Calculated properties

DFT-HSE06 gives the Cd_Ga-Mn_Ga associate in α-GaN (charge 0, spin 3/2, about Cs symmetry, nucleus: Ga with 4 N at 1.93 to 2.00 Å, 3.17 Å from the atom with the most spin) (remark: the isotropic part lacks core polarization) a ⁶⁹Ga isotropic hyperfine coupling of 17.3 MHz and a ⁶⁹Ga anisotropic hyperfine parameter b (A∥ = a + 2b) of 0.84 MHz.
ωB97M-V//ωB97X-D3(BJ) predicts that the gas-phase dissociation Pt(MeCp)HMe2⁺ (rearranged) → PtHMe2⁺ + MeCp (remark: not checked against measurements) has a D(0 K) of 3.23 eV.
ωB97M-V//ωB97X-D3(BJ) gives gaseous VH(OEt)3 (name: triethoxohydridovanadium) (remark: not checked against measurements) a vertical ionization potential of 7.71 eV, an adiabatic ionization energy (rearranged cation) of 6.09 eV, an electron affinity at the fixed neutral geometry of 0.59 eV, an electron affinity E(optimized neutral) − E(optimized anion) of 1.63 eV and a vertical detachment energy (VDE) of the anion of 2.43 eV.
DFT-r2SCAN predicts that Nb on Zr's site next to interstitial F in monoclinic ZrO2 [P21/c] (charge 0) has a net Bader charge of one oxygen atom located 0.3 Å from the centre of the defect of -1.27 e, a net Bader charge of one zirconium atom located 2.0 Å from the centre of the defect of 2.68 e, a mean net Bader charge of 2 oxygen atoms located 2.5 Å from the center of the defect (algebraically lower of 2 site types there) of -1.33 e, a Bader charge of one O atom 2.5 Å from the defect center (higher value of the 2 types at that distance) of -1.26 e, a mean Bader charge on 2 O atoms at 2.9 Å from the defect centre of -1.35 e and a net Bader charge of one oxygen atom located 3.1 Å from the centre of the defect of -1.23 e.
HSE06-D3(BJ)//r2SCAN+rVV10 with a ωB97M-V cluster correction predicts that the etch step (*N)2(*NH)SiCl + HF(g) + H2O(g) → (*N)2SiClF···*NH2 + H2O(g) (HF adding across the Si-N back bond (to *NH), with H2O as the proton's relay) on β-Si3N4(0001) with NH2 and NH coverages of 6.0 and 6.0 nm⁻² (in-plane cell area of 1.50 nm²) (remark: r2SCAN+rVV10 missed its lab check on barriers) has an activation energy from the adsorbed state of 1.85 eV, an ETS (relative to separated reactants) of 0.51 eV and a reverse barrier height (from an intermediate state) of 1.06 eV.
r2SCAN+rVV10 predicts that the reaction Sc* + 3 F* + 2 CH3CN(g) → Sc vacancy + ScF3(CH3CN)2(g) at a top Sc atom (originally bonded to 5 F) on (100) ScF3 at the fivefold site (cell area 1.62 nm²) (remark: not checked against measurements; includes a rearrangement of the surface; the vacancy's form may be peculiar to r2SCAN+rVV10) has an overall reaction energy per atom removed of 3.44 eV.
PBEsol on rescaled r2SCAN geometries predicts that a Cl_i center in Ni3Si [No. 221] (p(Cl2) = 1 bar, compound formation neglected) (remark: not checked against measurements; the small cell strains the interstitial, raising its energy) has a common logarithm of the equilibrium Cl-to-host atom ratio in solid solution at 100 °C of -88.3, a common logarithm of the equilibrium Cl-to-host atom ratio in solid solution at 400 °C of -50.7 and a common logarithm of the equilibrium Cl-to-host atom ratio in solid solution at 800 °C of -33.1.
optB86b-vdW on r2SCAN geometries predicts that vacancy-mediated migration of rhodium in TiC [No. 225] (replacing carbon, with a carbon-site vacancy as its partner) (remark: not checked against measurements) has an impurity–vacancy binding energy (positive if attractive) of 0.47 eV.
r2SCAN ΔSCF on HSE06 geometries predicts that a Ga atom (bonded to 1 O at 1.91 Å and 3 N at 1.92 to 1.96 Å; bonded to the added O; 1.6 Å into the GaN from the interface at the N face (000-1) of GaN) at an N dangling bond (backed by three Ga) with O in place of the N (charge 0; 1.2 Å into the GaN from the interface at the N face (000-1) of GaN) in a stack of Al2SiO5-on-GaN heterostructure with (0001) substrate orientation (remark: atoms' shifts narrowly missed their lab check; one small model of the interface) has a Ga 2p core-level shift relative to the mean binding energy inside defect-free GaN of 0.33 eV.
ωB97M-V//ωB97X-D3(BJ) predicts that gaseous Ge(Me-amd)2 (name: bis(N,N'-dimethylacetamidinato)germanium) has a ΔE for cation relaxation from the neutral equilibrium structure of -0.83 eV.
HSE06 on r2SCAN+rVV10 geometries predicts that rock salt Al0.75Sc0.25N with Zn on 2.08% of the cation sites and Hf on 2.08% of the cation sites (stress-free, one quasi-random Al34Sc12HfZnN48 cell) (remark: the same calculation in r2SCAN+rVV10 missed its lab check) has an energy difference from the wurtzite phase, E − E_wurtzite of 165.7 meV per formula unit.
harmonic transition-state theory on optB88-vdW//rev-vdW-DF2 gives the elementary step CH3CCH* + * → CH3CC* + H* on NiAl(100) with Al termination (remark: the same calculation in rev-vdW-DF2 missed its lab check on barriers) a log10 kf(200 °C) in s⁻¹ of 0.3, a log10 kf(300 °C) in s⁻¹ of 2.6, a log10 kf(400 °C) in s⁻¹ of 4.2, a log10 of the backward rate constant in site⁻¹ s⁻¹ at 300 °C and unit coverages of 4.8 and a reactive sticking coefficient at 300 °C (log10) of 0.0.
rev-vdW-DF2 gives the band of the Ru-C stretch of CH bonded to two C and Ru (the higher in wavenumber of 2 such; 2 modes per cell) at the reacting site before the step O-H* + O-Ru(EtCp)* → (O)2Ru* + EtCpH (earlier: Ru(EtCp)(dmpd) binds at O-H and loses dmpd as Hdmpd; dmpd = 2,4-dimethylpentadienyl) on a-SiO2 terminated by OH at an areal density of 4.1 nm⁻² (simulation cell of 1.5 nm²) (remark: not checked against measurements; one small patch, and a learned potential made the glass; less sure, as it couples to atoms that were held) an absolute IR intensity A per cell (E-field perpendicular to the surface) of 3.1 km/mol.
HSE06 on r2SCAN geometries predicts that Ni substituting for Ga at the Ga-core 60° perfect dislocation in GaP [No. 216] (Burgers vector 1/2⟨110⟩, line along ⟨110⟩, glide plane (111), core structure: glide set, with a 5/7 ring and a single period, one defect per 15.4 Å of line) (remark: not checked against measurements) has a most stable charge state at the dislocation core with the Fermi level at mid-gap of 0.00 e, a lowest-formation-energy charge state in the bulk crystal, EF at midgap of -1 e, a charge transition level ε(0/-2) at the dislocation core, relative to the bulk VBM of 1.18 eV, a Fermi level above the bulk VBM at which the defect in the bulk changes between charge states 0 and -1 of 0.38 eV and a Fermi level above the bulk VBM at which the defect in the bulk changes between charge states -1 and -2 of 1.64 eV.
DFT-HSE06 gives Ti on Al's site next to Zn on Al's site in wurtzite AlN [P63mc] (in its lowest form at each charge) (remark: not checked against measurements) a lowest eigenvalue of the elastic dipole tensor in charge state +1, with the Fermi level at the VBM (positive for lattice expansion) of 8.0 eV, an intermediate principal value of the elastic dipole tensor (positive = expansive) for charge state +1, Fermi level at the VBM of 8.6 eV and a P1 in the +1 charge state for EF = Ev (elastic dipole principal values ordered P1 ≥ P2 ≥ P3, positive for dilatation of the crystal) of 9.7 eV.
DFT-HSE06 predicts that a Mn_Al center in normal spinel MgAl2O4 (remark: this method missed its lab check on levels) has an emission linewidth at 300 K for hole capture by the -1 charge state of 0.84 eV.
DFT-r2SCAN predicts that P_C with additional H in the near-interface region of SiO2/4H-SiC(11-20) (2.1 Å into the 4H-SiC from interface 1) (remark: one site in one model; its depth differs with its charge; not checked against measurements) has an energy released on binding a free H atom, with the defect in charge state +1 both before and after of 2.05 eV.
r2SCAN with half a core hole gives an O atom (neighbours In at 2.12 Å (which has 5 O), In at 2.21 Å (5 O), In at 2.21 Å (6 O), In at 2.23 Å (6 O); 2.67 Å from the defect) at an O vacancy (charge 0; the missing O was bonded to 4 In; nearest metals In at 1.8 Å, In at 2.0 Å, In at 2.4 Å, In at 2.6 Å and In at 3.3 Å) in amorphous In-Ga mixed oxide with a molar In-to-Ga ratio of 3:1 (remark: such values missed their lab check; a learned potential made the glass; it may ionize in a larger cell) an O K-edge NEXAFS onset shift referenced to the same atom without the defect of -0.46 eV and an O K-edge XAS spectral centroid relative to that of the same atom in the absence of the defect of -0.13 eV.
DFT-r2SCAN predicts that an O atom (bonded to 3 In and 1 Ga; 2.90 Å from the defect) at an O vacancy holding one H (charge -1; as H on metal; the missing O was bonded to 2 In and 2 Ga; nearest metals In at 1.9 Å, Ga at 2.1 Å, In at 2.2 Å, Ga at 2.3 Å and Ga at 3.4 Å) in amorphous In-Ga mixed oxide with a molar In-to-Ga ratio of 2:1 (remark: such values missed their lab check; a learned potential made the glass; it may ionize in a larger cell; metals trap two of the electrons, and in HSE06 such forms are almost never as stable as charge +1; includes a lasting rearrangement of the glass) has a ¹⁷O quadrupolar coupling constant C_Q of -2.90 MHz and a quadrupolar asymmetry parameter ηQ of 0.45.
LAK with a full core hole on r2SCAN geometries gives an O atom (neighbours Ga at 1.85 Å (which has 4 O), Zn at 1.90 Å (4 O), Zn at 1.91 Å (4 O)) in amorphous 1:3:2 indium-gallium-zinc oxide (non-defective cell, melt-quench realization 6, spectrum broadened by 1 eV, photon energies calibrated using the experimental ZnO peak) (remark: such values missed their lab check; a learned potential made the glass) an oxygen K-edge XAS onset (0.25 Mb cross-section threshold) of 532.35 eV, an O K-edge XAS centroid (528–548 eV) of 538.70 eV, a photon energy of the 1st of 4 absorption maxima at the oxygen K edge of 535.4 eV, an O K-edge photoabsorption peak location (no. 2 of 4) of 538.4 eV, an energy of the 3rd of 4 peaks in the O K-edge XAS spectrum of 543.1 eV and a location of the 4th of 4 maxima in the O K-edge absorption cross-section of 545.5 eV.
LAK ΔSCF on r2SCAN geometries predicts that a Ga atom (with a share of the trapped electrons; neighbours O at 1.88, 1.88 and 1.89 Å; nearest metal In at 2.61 Å; 3.06 Å from the defect) at interstitial H (charge -1; as a hydroxyl; nearest metals Ga at 2.3 Å, In at 2.5 Å, In at 2.5 Å, In at 2.8 Å and Ga at 3.1 Å) in amorphous In-Ga oxide (In:Ga = 1:2) (remark: not checked against measurements; a learned potential made the glass; metals trap two of the electrons, and in HSE06 such forms are almost never as stable as charge +1; includes a lasting rearrangement of the glass; without the cell's charged background, about 0.2 eV higher per unit of positive charge) has a Ga 2p binding energy relative to the average for gallium in the defect-free film of -0.59 eV.
PBE0-D3(BJ)//ωB97X-D3(BJ) predicts that the gas-phase proton-transfer reaction NiCl2 + PH3 → Ni(PH2)Cl + HCl (remark: the same calculation in ωB97M-V missed its lab check on activation energies; the saddle lies below the separated products) has an enthalpy of activation at 298 K (triplet pathway, from separated reactants) of 56.3 kJ mol⁻¹.
DFT-HSE06 predicts that interstitial H near the interface of Si3N4 on GaN(1-100) (3.4 Å into the amorphous Si3N4 from interface 2, bonded to 1 N at charge +1, bonded to 1 Si at charge -1, Fermi level at the VBM of GaN, against H2 molecules) (remark: one site in one model; the H stays a proton, with its electrons on the stack's own atoms; not checked against measurements) has a ΔHf (q = 0) of 1.30 eV.
DFT-r2SCAN predicts that Hf0.5Zr0.5O2 (polar orthorhombic, No. 29) doped with Gd on 12.5% of cation sites and F on 6.25% of anion sites (zero external stress, random alloy modelled by one Hf14Zr14Gd4O60F4 SQS) (remark: not checked against measurements) has an average ion-clamped dielectric constant ε∞ of 4.66.
binary-encounter-Bethe (BEB) theory on G0W0 levels//ωB97X-D3(BJ) predicts that gaseous Sb(OMe)3 (name: trimethoxoantimony) (remark: not checked against measurements) has a total electron-impact ionization cross section at 100 eV of 18.3 Å², a total electron-impact ionization cross section at 200 eV of 14.9 Å², a total electron-impact ionization cross section at 500 eV of 8.87 Å² and a total electron-impact ionization cross section at 1000 eV of 5.41 Å².
ωB97M-V with measured sublimation enthalpies and rev-vdW-DF2's formation energy of the solid gives the reaction NiCp(NO)(g) + SiCl4(g) + 5 H2(g) → NiSi(s) + CpH(g) + 4 HCl(g) + NH3(g) + H2O(g) (remark: this method missed its lab check) a reaction enthalpy at 298 K of -2.55 eV.
HSE06 on r2SCAN+rVV10 geometries predicts that polar orthorhombic Pca2₁ Hf0.5Zr0.5O2 with an O vacancy at the 180° domain wall on (010) (with the tetragonal pattern kept and the polar layers in register, cations ordered in planes that alternate along c, at -1% biaxial strain across the polar axis, charge 0, defect at (0.25, 0.75, 0.25) of the non-polar parent's cell, 3-fold O site, one defect per 53 Å² of wall) (remark: not checked against measurements) has a magnitude of the defect energy difference between the two domains of 0.007 eV.
PBEsol ΔSCF on r2SCAN+rVV10 geometries predicts that a Zn atom (in C2H5Zn; bonded to C, and to 3 N of the surface) of the adsorbed product of the step N-H* + ZnEt2 → N-ZnEt* + C2H6 on TiN(111) with a full NH adlayer extending the nitrogen sublattice (coverage 1.08 × 10¹⁴ cm⁻²) (remark: not checked against measurements; an idealized termination; the product may have lower forms; the hole is probably overscreened in this small cell) has a work-function-corrected Zn 2p3/2 core-level shift relative to Zn bonded to 2 C in gaseous ZnEt2 (adsorbate-free surface Φ added) of -4.13 eV.
harmonic transition-state theory on r2SCAN+rVV10//rev-vdW-DF2 gives the CH3CH(CH3)NH* → CH3CH(CH3)N* + H* step on a θ-CuAl2(101) slab with mixed Al/Cu termination (remark: the same calculation in rev-vdW-DF2 missed its lab check on barriers) a log10 kf(200 °C) in s⁻¹ of -1.8, a log10 kf(300 °C) in s⁻¹ of 0.8, a log10 kf(400 °C) in s⁻¹ of 2.7 and a log10 of the backward rate constant in site⁻¹ s⁻¹ at 300 °C and unit coverages of 0.0.
optB86b-vdW on r2SCAN geometries gives Ag on V's site in VN [P-6m2] (remark: not checked against measurements) a solution energy of Ag relative to bulk Ag and bulk V of 6.79 eV.
DFT-HSE06 predicts that a Si dangling bond (backed by three Si) near the interface of HfO2 on Si(001) (0.6 Å into the Si from interface 1, the upper (001) face of Si against HfO2, total charge 0, reaction: Si• + NH3 → Si-NH2 + H) (remark: one path at one site in one model; the bonds that change differ from those named; the released atom ends up bonded, not free; the products have a lower arrangement; not checked against measurements) has a final-state energy relative to the isolated neutral dangling bond and gas-phase NH3 of 0.89 eV.
r2SCAN molecular dynamics gives the recoil ejection of O from the surface of Si0.5Ge0.5(100)-(2×1), with one H on each dimer atom, then modified (added O: 6.5 per nm²) (kick along the outward normal to the O atom, which has 2 O-Si bonds to the surface and lies 1.21 Å below the highest atom, 1.22 nm² cell at 0 K, one trajectory after a recoil of 12.02 eV) an instantaneous restoring force experienced by O at time 4.59 fs of 5.56 eV/Å, an instantaneous restoring force experienced by O at time 9.86 fs of 6.33 eV/Å, an instantaneous restoring force experienced by O at time 15.27 fs of 4.60 eV/Å, an instantaneous restoring force experienced by O at time 23.46 fs of 2.32 eV/Å, an instantaneous restoring force experienced by O at time 34.49 fs of 2.11 eV/Å and an instantaneous restoring force experienced by O at time 50.24 fs of 0.99 eV/Å.